DFT results

YAgAl [P-62m], (10-10) surface, 12.4 Å film
functional: DFT (r2SCAN)
nearest-neighbor distance averaged over all atoms: 2.799 Å
z_max − z_min of the slab's atomic positions: 11.10 Å
shortest interatomic distance d_min: 2.662 Å

PtRh₂Mg [No. 123], neutral Mg monovacancy, 32-atom cell, from the pure elements
functional: DFT (r2SCAN)
defect formation enthalpy ΔHf: 3.04 eV

AlGa₂Y₆ [No. 189]
functional: MACE-MPA-0 (machine-learned potential)
isotropic shear modulus μ (Hill approximation): 17.96 GPa
E_Hill: 48.15 GPa
elastic stiffness c11: 63.97 GPa
elastic stiffness c12: 48.31 GPa
elastic stiffness c13: 39.47 GPa
elastic stiffness c33: 71.71 GPa

beta1-UK₂F₆, (10-10) face, 22.7 Å film
functional: DFT (r2SCAN)
magnetic moment per atom: 0.22 μB/atom

Zn₂Mg₂Cu₄Au [No. 44]
functional: hybrid DFT (HSE06)
calculated energy band gap: 0.00 eV

BiCaS₂Cl [No. 12], Sb on the Bi site, 1 in 6
functional: DFT (PBEsol)
calculated largest energy gap near the Fermi level: 1.905 eV
calculated energy of the lowest unoccupied state relative to the highest occupied state: 1.905 eV

Ir₂Ti₃Ge₃ [No. 189], Si on the Ge site, 1 in 9
functional: hybrid DFT (HSE06)
electronic density of states near the Fermi level (within about 0.4 eV): 0.465 states/eV per atom

AlIn₄AgTe₈ [No. 111], Bi on the Te site (next to 1 Ag and 2 In), 1 in 16
functional: hybrid DFT (HSE06)
remark: doubtful: a missing or small moment may come from starting with too little spin, or none
calculated energy of the lowest unoccupied state relative to the highest occupied state: 0.000 eV
total magnetization of the cell: 0.000 μB
maximum local spin moment: 0.000 μB